amorphous In-Ga-Zn oxide (In:Ga:Zn = 3:2:1), O atom (bonded to 1 In, 1 Ga and 2 Zn; to 1 Ga and 2 Zn without the defect; 2.85 Å from the defect) at an O vacancy holding one H (charge -1; as H on metal; the missing O was bonded to 1 In, 1 Ga and 1 Zn; nearest metals In at 1.7 Å, Ga at 1.8 Å, Ga at 2.7 Å, Ga at 3.1 Å and In at 3.7 Å) by r²SCAN (remark: such values missed their lab check; a learned potential made the glass; metals trap two of the electrons, and in HSE06 such forms are almost never as stable as charge +1; includes a lasting rearrangement of the glass) → ¹⁷O quadrupole coupling constant (C_Q) -1.36 MHz, electric-field-gradient (EFG) asymmetry η 0.22
Ga-Zn-O in the amorphous phase (Ga:Zn at. ratio 1:5), O atom (bonded to 1 Ga and 2 Zn; 2.62 Å from the defect) at an O vacancy holding one H (charge +1; as H on metal; the missing O was bonded to 1 Ga and 3 Zn; nearest metals Zn at 1.9 Å, Ga at 2.0 Å, Zn at 2.0 Å, Zn at 2.4 Å and Zn at 3.1 Å) by LAK on r2SCAN geometries (remark: such values missed their lab check; a learned potential made the glass) → ¹⁷O quadrupole coupling constant (C_Q) 4.85 MHz
In-Ga-O in the amorphous phase (In:Ga at. ratio 1:2), O atom (bonded to 1 In and 2 Ga; 3.40 Å from the defect) at an O vacancy with one H 3.6 Å away (charge -1; as H on metal; the missing O was bonded to 1 In and 2 Ga; the metals nearest to the vacant site are In at 1.5 Å, Ga at 1.7 Å, In at 2.5 Å, Ga at 3.0 Å and Ga at 3.3 Å) by LAK on r2SCAN geometries (remark: such values missed their lab check; a learned potential made the glass; metals trap two of the electrons, and in HSE06 such forms are almost never as stable as charge +1) → ¹⁷O quadrupole coupling constant (C_Q) 5.59 MHz
In-Zn-O in the amorphous phase (In:Zn at. ratio 5:1), O atom (bonded to 4 In at 2.10 to 2.22 Å), defect-free, quenched sample 4 by LAK on r2SCAN geometries (remark: such values missed their lab check; a learned potential made the glass; the sign means little, as η is near 1) → ¹⁷O quadrupole coupling constant (C_Q) 1.58 MHz
amorphous In-Zn oxide (In:Zn = 1:1), O atom (bonded to 3 In and 1 Zn; 3.03 Å from the defect) at an O vacancy (charge 0; the missing O was bonded to 2 In and 2 Zn; nearest metals In at 1.7 Å, In at 2.0 Å, Zn at 2.1 Å, Zn at 2.5 Å and In at 3.6 Å) by LAK on r2SCAN geometries (remark: such values missed their lab check; a learned potential made the glass) → ¹⁷O quadrupole coupling constant (C_Q) 2.20 MHz
In-Ga-O in the amorphous phase (In:Ga at. ratio 2:1), O atom (bonded to 3 In at 2.07 to 2.11 Å), defect-free, quenched sample 6 by LAK on r2SCAN geometries (remark: such values missed their lab check; a learned potential made the glass) → ¹⁷O quadrupole coupling constant (C_Q) 2.55 MHz
amorphous 2:3:1 indium-gallium-zinc oxide, O atom (neighbours Ga at 1.82 Å (which has 4 O), In at 2.05 Å (5 O), In at 2.15 Å (6 O); 1.91 Å from the defect) at an O vacancy (charge +2; the missing O was bonded to 2 In, 1 Ga and 1 Zn; nearest metals In at 2.3 Å, In at 2.6 Å, Zn at 2.7 Å, Ga at 2.7 Å and In at 3.4 Å) by LAK on r2SCAN geometries (remark: such values missed their lab check; a learned potential made the glass) → ¹⁷O quadrupole coupling constant (C_Q) 5.24 MHz, electric-field-gradient (EFG) asymmetry η 0.36
amorphous 5:1:3 indium-gallium-zinc oxide, O atom (bonded to 2 In and 1 Ga; 2.88 Å from the defect) at an O vacancy (charge 0; the missing O was bonded to 2 In, 1 Ga and 1 Zn; nearest metals In at 1.7 Å, In at 1.9 Å, Zn at 2.6 Å, Ga at 3.2 Å and Ga at 3.3 Å) by HSE06 on r2SCAN geometries (remark: such values missed their lab check; a learned potential made the glass) → ¹⁷O quadrupole coupling constant (C_Q) 5.33 MHz
In-Ga-O in the amorphous phase (In:Ga at. ratio 1:5), O atom (bonded to 1 In and 2 Ga at 1.84 to 2.17 Å), defect-free, quenched sample 3 by LAK on r2SCAN geometries (remark: such values missed their lab check; a learned potential made the glass) → ¹⁷O quadrupole coupling constant (C_Q) 5.13 MHz
amorphous 2:1:3 indium-gallium-zinc oxide, O atom (bonded to 1 In, 1 Ga and 2 Zn at 1.87 to 2.34 Å), defect-free, quenched sample 7 by LAK on r2SCAN geometries (remark: such values missed their lab check; a learned potential made the glass) → ¹⁷O quadrupole coupling constant (C_Q) -1.27 MHz
Ga-Zn-O in the amorphous phase (Ga:Zn at. ratio 1:2), O atom (bonded to 4 Zn at 1.92 to 1.99 Å), defect-free, quenched sample 7 by r2SCAN with semicore states (remark: such values missed their lab check; a learned potential made the glass) → ¹⁷O quadrupole coupling constant (C_Q) 1.70 MHz
amorphous 1:4:1 indium-gallium-zinc oxide, O atom (bonded to 2 In and 1 Ga at 1.91 to 2.16 Å), defect-free, quenched sample 3 by r2SCAN with semicore states (remark: such values missed their lab check; a learned potential made the glass) → ¹⁷O quadrupole coupling constant (C_Q) 4.69 MHz
amorphous In-Ga-Zn oxide (In:Ga:Zn = 1:3:6), O atom (bonded to 1 In, 1 Ga and 1 Zn; 3.34 Å from the defect) at an O vacancy holding one H (charge -1; as H on metal; the missing O was bonded to 1 Ga and 3 Zn; nearest metals Ga at 1.8 Å, Zn at 2.0 Å, Zn at 2.0 Å, Zn at 2.6 Å and In at 3.3 Å) by HSE06 on r2SCAN geometries (remark: such values missed their lab check; a learned potential made the glass; it may ionize in a larger cell; metals trap two of the electrons, and in HSE06 such forms are almost never as stable as charge +1) → ¹⁷O quadrupole coupling constant (C_Q) 4.29 MHz
Ga-Zn-O in the amorphous phase (Ga:Zn at. ratio 1:1), O atom (bonded to 4 Zn at 1.94 to 1.99 Å), defect-free, quenched sample 7 by r2SCAN with semicore states (remark: such values missed their lab check; a learned potential made the glass) → ¹⁷O quadrupole coupling constant (C_Q) 0.66 MHz
InGaZnO<sub>4</sub> in the amorphous state, O atom (bonded to 1 In, 1 Ga and 1 Zn; 2.45 Å from the defect) at an O vacancy holding one H (charge -1; as H on metal; the missing O was bonded to 2 In, 1 Ga and 1 Zn; nearest metals In at 1.8 Å, Zn at 1.9 Å, Ga at 2.3 Å, In at 2.6 Å and Zn at 3.0 Å) by LAK on r2SCAN geometries (remark: such values missed their lab check; a learned potential made the glass; it may ionize in a larger cell; metals trap two of the electrons, and in HSE06 such forms are almost never as stable as charge +1) → ¹⁷O quadrupole coupling constant (C_Q) 3.86 MHz
amorphous 3:1:2 indium-gallium-zinc oxide, O atom (bonded to 1 In, 1 Ga and 2 Zn; 3.49 Å from the defect) at interstitial H (charge -1; as a hydroxyl; nearest metals Ga at 2.4 Å, Ga at 2.5 Å, In at 2.6 Å, In at 2.7 Å and Zn at 3.2 Å) by LAK on r2SCAN geometries (remark: such values missed their lab check; a learned potential made the glass; it may ionize in a larger cell; metals trap two of the electrons, and in HSE06 such forms are almost never as stable as charge +1; the sign means little, as η is near 1) → ¹⁷O quadrupole coupling constant (C_Q) -3.26 MHz
Ga<sub>2</sub>O<sub>3</sub> in the amorphous state, O atom (bonded to 3 Ga; 2.80 Å from the defect) at an O vacancy holding one H (charge -1; as H on metal; the missing O was bonded to 3 Ga; nearest metals Ga at 1.7 Å, Ga at 1.7 Å, Ga at 2.0 Å, Ga at 3.3 Å and Ga at 3.3 Å) by r²SCAN (remark: such values missed their lab check; a learned potential made the glass; metals trap two of the electrons) → ¹⁷O quadrupole coupling constant (C_Q) 3.58 MHz, electric-field-gradient (EFG) asymmetry η 0.71
amorphous 1:2:1 indium-gallium-zinc oxide, O atom (bonded to 2 In and 2 Zn; 2.86 Å from the defect) at an O vacancy (charge 0; the missing O was bonded to 1 In and 2 Ga; nearest metals Ga at 1.5 Å, Ga at 1.6 Å, In at 2.3 Å, Zn at 2.9 Å and Zn at 2.9 Å) by HSE06 on r2SCAN geometries (remark: such values missed their lab check; a learned potential made the glass; the sign means little, as η is near 1) → ¹⁷O quadrupole coupling constant (C_Q) -2.16 MHz
amorphous In-Zn oxide (In:Zn = 1:2), O atom (bonded to 2 In and 2 Zn; 3.89 Å from the defect) at an O vacancy holding one H (charge +1; as H on metal; the missing O was bonded to 1 In and 3 Zn; nearest metals Zn at 1.7 Å, In at 1.9 Å, Zn at 2.2 Å, Zn at 2.7 Å and In at 3.3 Å) by LAK on r2SCAN geometries (remark: such values missed their lab check; a learned potential made the glass) → ¹⁷O quadrupole coupling constant (C_Q) -3.13 MHz
In-Zn-O in the amorphous phase (In:Zn at. ratio 2:1), O atom (bonded to 2 In and 2 Zn at 2.03 to 2.22 Å), defect-free, quenched sample 8 by LAK on r2SCAN geometries (remark: such values missed their lab check; a learned potential made the glass) → ¹⁷O quadrupole coupling constant (C_Q) -1.75 MHz
amorphous 3:1:1 indium-gallium-zinc oxide, O atom (bonded to 4 In; 2.65 Å from the defect) at interstitial H (charge -1; as H on metal; nearest metals In at 1.8 Å, In at 2.2 Å, In at 2.8 Å, Ga at 3.6 Å and In at 3.6 Å) by r²SCAN (remark: such values missed their lab check; a learned potential made the glass; the structure isn't a minimum in HSE06; usually not the lowest form at this charge; includes a lasting rearrangement of the glass) → ¹⁷O quadrupole coupling constant (C_Q) -1.37 MHz, electric-field-gradient (EFG) asymmetry η 0.39
amorphous 1:3:2 indium-gallium-zinc oxide, O atom (bonded to 2 Ga and 1 Zn; 3.38 Å from the defect) at an O vacancy holding two H (charge 0; as two H on metals; the missing O was bonded to 2 Ga and 2 Zn; nearest metals Zn at 1.9 Å, Ga at 2.0 Å, Ga at 2.1 Å, Zn at 2.4 Å and Zn at 3.4 Å) by HSE06 on r2SCAN geometries (remark: such values missed their lab check; a learned potential made the glass) → ¹⁷O quadrupole coupling constant (C_Q) 4.13 MHz
In-Zn-O in the amorphous phase (In:Zn at. ratio 1:5), O atom (bonded to 1 In and 3 Zn; 3.70 Å from the defect) at interstitial H (charge -1; as a hydroxyl; nearest metals Zn at 2.0 Å, Zn at 2.3 Å, Zn at 2.5 Å, Zn at 2.5 Å and Zn at 2.8 Å) by r²SCAN (remark: such values missed their lab check; a learned potential made the glass; it may ionize in a larger cell; metals trap two of the electrons, and in HSE06 such forms are almost never as stable as charge +1) → ¹⁷O quadrupole coupling constant (C_Q) 1.64 MHz, electric-field-gradient (EFG) asymmetry η 0.64
In<sub>2</sub>O<sub>3</sub> in the amorphous state, O atom (neighbours In at 2.12 Å (which has 4 O), In at 2.15 Å (6 O), In at 2.32 Å (6 O), In at 2.35 Å (6 O); 3.56 Å from the defect) at interstitial H (charge -1; as H on metal; nearest metals In at 2.0 Å, In at 2.1 Å, In at 2.4 Å, In at 2.8 Å and In at 3.3 Å) by LAK on r2SCAN geometries (remark: such values missed their lab check; a learned potential made the glass; usually not the lowest form at this charge) → ¹⁷O quadrupole coupling constant (C_Q) 3.99 MHz, electric-field-gradient (EFG) asymmetry η 0.71